DFT results

* ordered Ba0.75Sr0.25PtTe (C2/m, monoclinic): DFT-PBEsol bulk modulus 65 GPa
* intermetallic Cu4Sn3Pb5 (P-43m, cubic): PET-OMat-S (machine-learned potential) bulk modulus 52 GPa